Simulation summary

- rhombohedral InAl$_4$P$_3$Sb$_2$ in R3m, No. 160: r²SCAN+SOC (remark: doubtful: it includes the strain energy of another functional's geometry) enthalpy of formation -0.4 eV/atom
- hexagonal KTl in P6$_3$/mmc, No. 194, Au substitutional on Tl (site 1 of 2), 1 out of 16: vdW-DF2 (remark: doubtful: the moment doesn't fit the electron count, so bands are partly filled on this k-mesh) total magnetic moment per cell 1.139 Bohr magnetons, maximum local spin moment 0.054 Bohr magnetons
- monoclinic Tl$_2$WCl$_4$Br$_2$ in C2/m, No. 12: r²SCAN unit-cell edge length a 12.46 angstrom, b 6.996 angstrom, cell length c 7.000 angstrom
- rhombohedral Hf$_2$ZrNbN$_3$(11$\bar{2}$0) surface in R3m, No. 160, 4.8 Å thick layer: r²SCAN surface energy γ 2.3 J/m²
- IrPtNi3Al5 in P4mm: r²SCAN V/N 13 Å³/atom
- hexagonal ZrPdAg(10$\bar{1}$0) surface in P6$_3$/mmc, No. 194, 12.3 Å thick layer: r²SCAN+SOC N(E) within ~0.2 eV of E$_F$ 0.732 states/eV per atom
- Ni8Ge in I4/mmm, neutral H interstitial, 27-atom cell, Ge-rich: BEEF-vdW (remark: doubtful: it includes the strain energy of another functional's geometry) energy of formation 0.3 eV
- monoclinic Sr$_6$Si$_2$SO in C2/m, No. 12: MACE-MPA-0 (machine-learned potential) (remark: doubtful: the cell and its end members may not have kept one structure) ΔE$_{mix}$ vs. Imma Sr$_3$SiO and Imma Sr$_3$SiS 37.57 meV per atom
- triclinic NaSO$_4$(001) surface in P$\bar{1}$, No. 2, 11.5 Å thick layer: r²SCAN+D3(BJ) conduction band minimum below the vacuum level 3.1 eV
- CoPdP in P4/nmm: r²SCAN+rVV10 V/N 12 Å³/atom
- PtNi6 in R-3: r²SCAN net magnetic moment μ 0.7 μB per atom
- TaNb2Co9 in R-3m, (0001) surface, 12.3 Å film: PBEsol+DMFT calculated band gap E$_g$ 0.0 eV
- tetragonal Au$_5$Ag$_2$Cu in I4/mmm, No. 139: GGA-PBEsol V/N 16 Å³/atom
- monoclinic MgSn$_3$Zn$_2$O$_6$ in Cm, No. 8, neutral Cu interstitial, 24-atom supercell, referenced to the pure elements: vdW-DF3-opt2 (remark: doubtful: it includes the strain energy of another functional's geometry) energy of formation 2.5 eV
- MgHgS2 in R-3m, (11-20) surface, 7.9 Å film: r²SCAN+D3(BJ) (remark: doubtful: it includes the strain energy of another functional's geometry) surface energy γ 0.5 J/m²
- trigonal Ti$_6$In$_2$N(10$\bar{1}$0) surface in P$\bar{3}$m1, No. 164, 5.1 Å thick layer: r²SCAN surface energy γ 1.7 J/m²
- orthorhombic TiMn$_2$Pt$_3$(010) surface in Cmmm, No. 65, 17.7 Å thick layer: DFT-LDA (remark: not the ground state; doubtful: it includes the strain energy of another functional's geometry) surface energy γ 2.7 J/m²
- trigonal SrYAu$_2$Zn$_2$(11$\bar{2}$0) surface in P$\bar{3}$m1, No. 164, 9.1 Å thick layer: HSE workfunction 3.3 eV
- YbNi2Si2 in I4/mmm, (100) surface, 7.8 Å film: r²SCAN+SOC workfunction 4.2 eV
- trigonal In$_8$N$_5$As$_3$ in P3m1, No. 156, neutral vacant N site (site 1 of 5), 48-atom supercell, referenced to the pure elements: r²SCAN energy of formation 0.5 eV
- trigonal GaAl$_5$As$_5$Sb in P3m1, No. 156, Te substitutional on Sb, 1 out of 4: r²SCAN (remark: doubtful) energy of substitution 0.2 eV
- tetragonal MgInAl(100) surface in P4/nmm, No. 129, 6.2 Å thick layer: r²SCAN surface energy γ 0.6 J/m²
- orthorhombic TaW$_3$Al$_{12}$ in Immm, No. 71: GGA-PBEsol N(E) within ~0.4 eV of E$_F$ 0.489 states/eV per atom, ΔE$_{mix}$ vs. I4/mmm TaAl$_3$ and I4/mmm WAl$_3$ -4.917 meV per atom
- cubic Ta$_3$NbRu$_{12}$ in Im$\bar{3}$m, No. 229: optB88-vdW (remark: doubtful: it includes the strain energy of another functional's geometry) ΔE$_{mix}$ vs. Pm$\bar{3}$m NbRu$_3$ and Pm$\bar{3}$m TaRu$_3$ -0.666 meV per atom
- tetragonal MgMoRh$_2$ in P4/mmm, No. 123, Ca substitutional on Mg, 1 out of 8: GGA-PBEsol N(E) within ~0.4 eV of E$_F$ 0.678 states/eV per atom
- tetragonal Hf$_4$CN(100) surface in I4$_1$md, No. 109, 11.3 Å thick layer: HSE workfunction 3.6 eV
- orthorhombic Sr$_2$SiO$_4$ in Fddd, No. 70: HSE calculated direct gap E$_g$,dir 5.926 eV
- orthorhombic Pb$_3$CdSeTe$_3$(010) surface in Amm2, No. 38, 17.6 Å thick layer: HISS calculated direct gap E$_g$,dir 1.336 eV
- Ta$_2$Te$_3$, isolated sheet: r²SCAN+SOC N(E) within ~0.4 eV of E$_F$ 0.402 states/eV per atom
- NiAuSn6 in R-3, (11-20) surface, 12.7 Å film: r²SCAN+rVV10 N(E) within ~0.2 eV of E$_F$ 0.447 states/eV per atom
- ScInZnSe3 in P21/m, (010) surface, 5.8 Å film: HSEsol (remark: doubtful: it includes the strain energy of another functional's geometry) surface energy γ 0.5 J/m²
- CoPt3 in Pmmm, (110) surface, 6.6 Å film: HSE workfunction 5.3 eV